Computed values

| Compound | Symmetry | Case | Theory | Remark | Result |
|---|---|---|---|---|---|
| hydroxylated cubic bixbyite In₂O₃(111) (3.4 bridging OH/nm²) | - | N atom (in C9H24HfN3; bonded to 2 C and Hf) of the adsorbed product of the step O-H* + Hf(NEtMe)4 → O-Hf(NEtMe)3* + HNEtMe, coverage 0.56 per nm² | HSE06 ΔSCF on r2SCAN+rVV10 geometries | its lab check passed, but had no case like this; the product may have lower forms | N 1s core-level binding energy (CLBE, from the surface's pre-adsorption vacuum level, aligned to one measured peak) 401.31 eV |
| one copper atom on an unsupported 1T-ZrS₂ monolayer with two sulfur vacancies, one on each side, at the closest possible distance | - | where it lands, in a periodic sheet of 46 atoms | HSE06+rVV10 on r2SCAN+rVV10 geometries | - | absolute HOMO level on the vacuum scale, atom side -5.22 eV; absolute LUMO level on the vacuum scale, atom side -4.94 eV |
| gas-phase dissociation MoCl3(NCMe)2 → MoCl2(NCMe)2 + Cl | - | NCMe: acetonitrile | r2SCAN-D4//ωB97X-D3(BJ) | not checked against measurements | bond dissociation energy at 0 K 3.54 eV |
| Ir(C2H4)2(acac) adsorbed on Ir(111) | - | acac: acetylacetonate | detailed balance with unit sticking on optB88-vdW//rev-vdW-DF2 | the same calculation in rev-vdW-DF2 missed its lab check on binding energies | log10(k_des/s⁻¹) at 200 °C -6.0; log10(k_des/s⁻¹) at 300 °C -1.5; log10(k_des/s⁻¹) at 400 °C 1.7 |
| Mo | Im-3m | Si on Mo's site at the 1/2⟨111⟩ 71° mixed dislocation, Burgers vector 1/2⟨111⟩, line along ⟨111⟩, glide plane (110), one defect per 8.1 Å of line | PBEsol | the same calculation in r2SCAN missed its lab check in other metals | dislocation binding energy E_b (E_b > 0 means attraction) 1.03 eV |
| gaseous Ta(OH)2 | - | name: dihydroxotantalum | B2GP-PLYP-D3(BJ)//ωB97X-D3(BJ) | not checked against measurements; spin-contaminated | vertical detachment energy (VDE) of the anion 0.56 eV |
| (101)-oriented α-cristobalite SiO₂ with surface concentrations of 2.4 × 10¹⁴ OSi(CH3)3/cm² and 2.4 × 10¹⁴ OH/cm² | - | C atom (in CO2; bonded to 2 O, and to C of the surface) of reacted CO2 (turned into C2H3O2 (with CH3 from the slab, on Si)), coverage 0.61 per nm² | r2SCAN ΔSCF on r2SCAN+rVV10 geometries | not checked against measurements; one of several forms of this termination; other products may be lower | C 1s BE shift, initial-state part (reference: C bonded to 2 O in gas-phase CO₂) -1.21 eV |
| proton forming a bond with one O atom in the 180° (112̄0) domain wall of wurtzite-structured ZnO | - | the armchair inversion boundary, charge +1, one defect per 116 Å² of wall, wall moving held flat | HSE06 on r2SCAN+rVV10 geometries | not checked against measurements; the defect partly reverses its neighbours; uncorrected for its images' field, which can attract the wall | energy barrier for the DW to step through the point defect, easy direction of motion 0.857 eV; domain-wall step barrier through the defect, harder direction 0.858 eV; overall activation energy for the domain wall to cross the defect, easier direction 1.271 eV; overall barrier to wall passage through the defect, higher-barrier direction 1.271 eV |
| non-crystalline Ga-Zn oxide of metal composition Ga:Zn = 5:1 | - | O atom (neighbours Ga at 1.81 Å (which has 5 O), Ga at 1.81 Å (4 O), Ga at 2.28 Å (4 O); 4.45 Å from the defect) at an O vacancy holding one H (charge 0; as H on metal; the missing O was bonded to 3 Ga; nearest metals Ga at 1.8 Å, Ga at 1.9 Å, Ga at 2.3 Å, Ga at 2.9 Å and Ga at 3.3 Å) | r2SCAN | not checked against measurements; a learned potential made the glass; this form is never the stable one in HSE06 | ¹⁷O Fermi contact term -39.2 MHz; smallest-magnitude principal value of the ¹⁷O hyperfine tensor -30.9 MHz; ¹⁷O hyperfine principal value (intermediate in magnitude) -31.0 MHz; largest-magnitude principal value of the ¹⁷O hyperfine tensor -55.6 MHz |
| alpha-Al₂O₃ | - | Pb on the Al site (PbAl), charge +1, no free-carrier scattering, averaged over directions | PBEsol (partly with r2SCAN force constants) + T-matrix and Boltzmann transport | the same calculation in r2SCAN missed its lab check on dopants that give free carriers; the defect's scattering is probably a little low; may not be converged in the phonon mesh | lattice thermal conductivity (LTC) with 1 × 10^17 defects/cm^3 at T = 300 K 36.4 W/(m·K); k_L (300 K, defect conc. 1e18 cm⁻³) 36.0 W/(m·K); phonon contribution to the thermal conductivity at 300 K with 1 × 10¹⁹ defects per cm³ 33.3 W/(m·K); phonon thermal conductivity at 300 K and a defect density of 1 × 10²⁰ cm⁻³ 24.2 W/(m·K); κ_ph (T = 300 K, n_def = 1 × 10²¹ cm⁻³) 9.92 W/(m·K) |
| Cl⁺ fragment ion production via e⁻ + TiCl₃(NH₂) → TiCl₂(NH₂) + Cl⁺ + 2e⁻ in the gas phase | - | - | CCSD(T)//ωB97X-D3(BJ) | not checked against measurements; some of this molecule's thresholds have a large triples correction | thermochemical threshold E_th(0 K) 17.01 eV |
| bare Ru(0001) slab | - | surface Ru atom (bonded to 9 Ru, and to W of the adsorbate; level with the adsorbate-free surface's top heavy atom) beside the adsorbed product of the step WF6 → WF5* + F*, coverage 0.99 per nm² | r2SCAN+rVV10 | the product may have lower forms | shortest Ru–Ru bond length 2.60 Å; maximum Ru–Ru bond length 2.80 Å; Ru–W bond length to the adsorbate 2.30 Å |
| H-covered Si(001)-2×1, strained by −1.5% in its plane | - | reaction SiCl2(g) + H* → SiHCl2* (insertion in a surface bond) at a surface Si atom, 2.29 nm² cell | transition-state theory on HSE06-D3(BJ)//r2SCAN+rVV10 | not checked against measurements | log10 k (s⁻¹) for barrier crossing from the adsorbed state, 800 °C 9.2; log10 k (s⁻¹) for barrier crossing from the adsorbed state, 1000 °C 9.7 |
| TiAs₂ | #58 | r2SCAN structure, axes c < a < b | PBEsol + Boltzmann transport with a constant relaxation time | the same calculation in r2SCAN missed its lab check on Hall coefficients for a constant mean free path; so anisotropic that a polycrystal's value can lie far from the mean | low-field Hall coefficient R_0 for H ∥ a at T = 295 K -18.7 ×10⁻¹⁰ m³/C; ordinary Hall coefficient R_0 at 295 K in a weak field parallel to b (negative for electron-like carriers) -4.45 ×10⁻¹⁰ m³/C; 295 K low-field ordinary Hall coefficient (B along c, electrons negative, holes positive) -38.4 ×10⁻¹⁰ m³/C; ordinary Hall coefficient R_0 in the weak-field limit at 295 K, averaged over directions (negative for electron-like carriers) -20.5 ×10⁻¹⁰ m³/C |
| amorphous InGaZnO₄ (a-InGaZnO₄) | - | Ga atom (bonded to 5 O; to 6 O without the defect; 2.25 Å from the defect) at an O vacancy (charge 0; the missing O was bonded to 2 In, 1 Ga and 1 Zn; nearest metals In at 1.8 Å, Zn at 1.9 Å, Ga at 2.2 Å, In at 2.7 Å and Zn at 3.2 Å) | HSE06 on r2SCAN geometries | such values missed their lab check; a learned potential made the glass | nuclear quadrupole coupling constant C_Q of ⁷¹Ga 20.6 MHz |
| a-In–Ga–Zn–O with cation ratio In:Ga:Zn = 1:3:6 | - | Zn atom (bonded to 5 O at 2.01 to 2.16 Å) (the lower in coupling of 2 such), defect-free, quenched sample 4 | r2SCAN | such values missed their lab check; a learned potential made the glass | C_Q (e²qQ/h) of ⁶⁷Zn 14.2 MHz; electric-field-gradient (EFG) asymmetry η 0.43 |
| acetic acid adsorbed on TiN(111), with a full layer of O in the places of the next N | - | coverage 1.08 per nm², intact | r2SCAN+rVV10 | an idealized termination; at best metastable, as a reacted form is lower in r2SCAN+rVV10; a bond of the surface opens | deformation energy of the surface 1.48 eV; deformation energy of the adsorbate 0.28 eV; interaction energy between the deformed adsorbate and the deformed surface -2.59 eV; nonlocal vdW term of the adsorption energy -0.13 eV |
| gaseous CF3O | - | name: trifluoromethoxy radical | CCSD(T)//ωB97X-D3(BJ) | not checked against measurements | vertical ionization energy 13.88 eV; VEA 3.57 eV; vertical detachment energy (VDE) of the anion 5.56 eV |
| RhAl | #221 | nitrogen atoms inserted at random interstitial positions, 6.1 per 100 lattice sites, atoms at rest, averaged over directions | PBEsol + Kubo-Greenwood | not checked against measurements; a cell changed shape, which a film might not allow; not fully relaxed | residual resistivity ρ_0 175 μΩ·cm; residual electrical resistivity normalized by defect concentration 29 μΩ cm per % of sites |
| CoSi | #198 | F on the Si site (FSi) | RPBE | it's magnetic in only some functionals | F defect site moment along the supercell's total magnetic moment 0.05 μ_B |
| Σ17(223) symmetric grain boundary with a [11̄0] tilt axis in FCC Au | - | - | r2SCAN + Landauer transport | this method missed its lab check | specific resistance (resistance × area) 0.203 fΩ m²; R̄ 14.8 %; ballistic Landauer conductance per unit area 0.7261 ×10¹⁵ S/m² |
| C | #227 | substitutional O impurity (OC), in its lowest form at each charge | HSE06 | the spin is unsure | trap level E_t − E_v (+/0) 2.12 eV; pressure coefficient of the (+1/0) charge transition level with respect to the valence band edge 10 meV/GPa; shift per unit pressure of the (+1/0) trap depth measured from the conduction band edge, E_C − E_T -4 meV/GPa |
| a-In–Ga–Zn–O with cation ratio In:Ga:Zn = 5:1:6 | - | O atom (bonded to 2 In and 1 Zn; 3.32 Å from the defect) at interstitial H (charge -1; as H on metal; nearest metals Zn at 1.7 Å, Zn at 1.7 Å, Ga at 2.8 Å, Zn at 3.0 Å and In at 3.1 Å) | r2SCAN | not checked against measurements; a learned potential made the glass; usually not the lowest form at this charge; without the cell's charged background, about 0.2 eV higher per unit of positive charge; with the core hole its sign may differ | O 1s binding energy shift in the initial-state approximation, relative to the O mean in the pristine film -0.49 eV; defect-induced initial-state shift in the O 1s binding energy of the same atom 0.07 eV |
| otherwise adsorbate-free Si(001)-(2×1) | - | reaction Br* + H* → HBr(g) (recombinative desorption) at neighbouring atoms of two dimers in one row (Si-Br and Ge-H), 2.36 nm² cell | HSE06-D3(BJ)//r2SCAN+rVV10 | not checked against measurements; a state with two lone dangling bonds may have a lower, spin-polarized form | reaction energy ΔE_r to the isolated products 2.36 eV |
| w-GaN:(Be,O) with Be substituting 8.33% of cations and O substituting 8.33% of anions | - | stress-free, one quasi-random Ga44Be4N44O4 cell, single domain | r2SCAN+rVV10 | not checked against measurements | elastic stiffness C11 320 GPa; elastic stiffness C12 112 GPa; elastic stiffness C13 88 GPa; elastic stiffness C33 393 GPa; elastic stiffness C44 92 GPa |
| the aqueous cleavage of the Si-N bond of Si(NH2)2(OH)-NHSiH3 (a cluster model of silicon nitride) by acid hydrolysis with H3O⁺ | - | no further explicit waters, etchant at 1 mol/L, associative path | B3LYP-D4/C-PCM | this method missed its lab check; probably overstates the barrier, as another protonated group would leave first; with so few waters the separated reactants lie too high, so the etchant seems too reactive; ωB97M-V's Si-N barriers are far below those from measured etch rates | Gibbs free energy at 25 °C of the upper point relative to the lower point (points taken from the ωB97M-V barrier) 118.3 kJ mol⁻¹ |
| 4H-SiC | P63mc | Fe on Si's site, 4H polytype, hexagonal (h) Si site, neutral, 1e20 defects/cm³ | HSE06 (partly with r2SCAN force constants) + T-matrix and Boltzmann transport | the same calculation in r2SCAN missed its lab check; from a small supercell, whose images affect the defect strongly | κ_lat perpendicular to c at 300 K 282 W/(m·K); κ_ph(300 K) along c 247 W/(m·K) |
| Sc(CH3C(CH2)CH3)Cl2 adsorbed on Al/Sc-terminated Al3Sc(111) | - | - | RPBE//rev-vdW-DF2 | the same calculation in rev-vdW-DF2 missed its lab check | E_f (vs. Sc(s), CH₄(g), HCl(g), H₂(g)) -0.81 eV |
| Al | Fm-3m | under a constant hydrostatic pressure of 4 GPa, in shear on (111) along [11-2], other stresses relaxed, stress and strain counted from the hydrostatic state | r2SCAN | past the first instability in r2SCAN | enthalpy per atom relative to the unsheared state at a shear strain of 17.5% 51.9 meV atom⁻¹; enthalpy per atom relative to the unsheared state at a shear strain of 21% 67.5 meV atom⁻¹; enthalpy per atom relative to the unsheared state at a shear strain of 24.5% 82.1 meV atom⁻¹ |
| formation of RuH(CH₂CHCH₂)₂(SiHCl₂) from Ru(CH₂CHCH₂)₂ and SiH₂Cl₂ by gas-phase oxidative addition | - | - | ωB97X-D3(BJ) | - | Hirshfeld atomic charge on ruthenium in reactant 1 0.36 e; length of the silicon–hydrogen bond that reacts in the second reactant 1.47 Å; MBO of the reacting Si–H bond in reactant 2 0.94; Hirshfeld (stockholder) charge of silicon in the second reactant 0.35 e |
| interstitial H in amorphous In-Zn oxide (In:Zn = 1:5) | - | mean over samples | r2SCAN + transition-state theory | a learned potential made the glass; the activation energy is too high, to judge by measurements | log D (base 10, D in cm²/s) for the +1 charge state at 100 °C -16.2; log D (base 10, D in cm²/s) for the +1 charge state at 200 °C -13.1; log D (base 10, D in cm²/s) for the +1 charge state at 300 °C -11.1; log D (base 10, D in cm²/s) for the +1 charge state at 400 °C -9.7 |
| gaseous GaHBr | - | name: bromohydridogallium | ωB97M-V//ωB97X-D3(BJ) | - | Ga 4p component of the MO emptied upon vertical ionization 31 %; Ga 4s component of the MO emptied upon vertical ionization 28 %; Br 4p component of the MO emptied upon vertical ionization 19 %; H 1s component of the MO emptied upon vertical ionization 15 %; fraction of the vertically ionized orbital outside the occupied free-atom shells 7 %; r.m.s. radius of the orbital that loses an electron on vertical ionisation 1.9 Å |